[r2SCAN + spin-orbit coupling] WFeRuZn in F-43m: Ru orbital magnetic moment (spin quantization axis along c) = 0.033 Bohr magnetons, ruthenium orbital moment m_orb for S ∥ a = 0.023 Bohr magnetons
[r2SCAN + spin-orbit coupling] Y2WCrSi2C in Cm: W orbital moment for magnetization along [0.12 0 1] = -0.009 Bohr magnetons, Cr orbital moment for magnetization along [0.12 0 1] = -0.009 Bohr magnetons, W orbital moment for magnetization along the b axis = -0.009 Bohr magnetons, Cr orbital moment for magnetization along the b axis = -0.016 Bohr magnetons
[r2SCAN + spin-orbit coupling] BaMn2Ga9 in P6/mmm: Mn orbital magnetic moment (spin quantization axis along c) = 0.013 Bohr magnetons, manganese orbital moment m_orb for S ∥ a = 0.018 Bohr magnetons
[r2SCAN + spin-orbit coupling] Fe3Rh2Ir3 in Pmmm: Rh orbital moment for magnetization along the b axis = 0.012 Bohr magnetons
[r2SCAN + spin-orbit coupling] MnFe4Si3 in Amm2: Mn orbital magnetic moment (spin quantization axis along c) = 0.022 Bohr magnetons, Mn orbital moment for magnetization along the b axis = 0.024 Bohr magnetons
[r2SCAN + spin-orbit coupling] Fe2Pd8Ge in C2/m: Fe orbital moment for magnetization along the b axis = 0.055 Bohr magnetons, Fe orbital moment for magnetization along [0.19 0 1] = 0.061 Bohr magnetons
[r2SCAN + spin-orbit coupling] CoIr2Ga3 in P4/mmm: Ir orbital magnetic moment (spin quantization axis along c) = 0.008 Bohr magnetons, iridium orbital moment m_orb for S ∥ a = 0.000 Bohr magnetons
[r2SCAN + spin-orbit coupling] YAlIrO6 in P-31c: Ir orbital moment for magnetization along [0.22 0 1] = -0.026 Bohr magnetons, O orbital moment for magnetization along [0.22 0 1] = 0.013 Bohr magnetons, Ir orbital moment for magnetization along [1 0 −0.06] = -0.002 Bohr magnetons, O orbital moment for magnetization along [1 0 −0.06] = 0.011 Bohr magnetons
[r2SCAN + spin-orbit coupling] NiRu4Ir5 in P4/mmm: nickel orbital moment m_orb for S ∥ a = 0.029 Bohr magnetons
[r2SCAN + spin-orbit coupling] Fe2WO6 in Pnnm: Fe orbital moment for magnetization along the b axis = 0.015 Bohr magnetons, Fe orbital magnetic moment (spin quantization axis along c) = 0.013 Bohr magnetons
[r2SCAN + spin-orbit coupling] MnRh5Zn2 in I4/mmm: Mn orbital moment for magnetization along [0 1 0.30] = 0.022 Bohr magnetons, m_orb(Mn) for M ∥ [0 4 −1] = 0.024 Bohr magnetons
[r2SCAN + spin-orbit coupling] Mn4FeGa in C2/m: Fe orbital magnetic moment (spin quantization axis along c) = 0.038 Bohr magnetons, Fe orbital moment for magnetization along the b axis = 0.039 Bohr magnetons
[r2SCAN + spin-orbit coupling] Hf2Cr3Al in R-3m: Hf orbital moment for magnetization along [0.50 1 −0.71] = -0.008 Bohr magnetons, Cr orbital moment for magnetization along [0.50 1 −0.71] = -0.041 Bohr magnetons, Hf orbital moment for magnetization along [0.50 1 0.17] = -0.006 Bohr magnetons, Cr orbital moment for magnetization along [0.50 1 0.17] = -0.047 Bohr magnetons
[r2SCAN + spin-orbit coupling] Na3ZrV2S6 in C2/m: V orbital moment for magnetization along [0.09 0.35 1] = -0.033 Bohr magnetons, V orbital moment for magnetization along [1 0.39 −0.15] = -0.026 Bohr magnetons
[r2SCAN + spin-orbit coupling] Fe6Pd12Zn in R-3: Fe orbital magnetic moment (spin quantization axis along c) = 0.052 Bohr magnetons, iron orbital moment m_orb for S ∥ a = 0.062 Bohr magnetons
[r2SCAN + spin-orbit coupling] VAsTe in Immm: vanadium orbital moment m_orb for S ∥ a = 0.001 Bohr magnetons, arsenic orbital moment m_orb for S ∥ a = -0.002 Bohr magnetons, tellurium orbital moment m_orb for S ∥ a = 0.003 Bohr magnetons, V orbital moment for magnetization along [0 0.36 1] = -0.021 Bohr magnetons, As orbital moment for magnetization along [0 0.36 1] = 0.002 Bohr magnetons, Te orbital moment for magnetization along [0 0.36 1] = 0.007 Bohr magnetons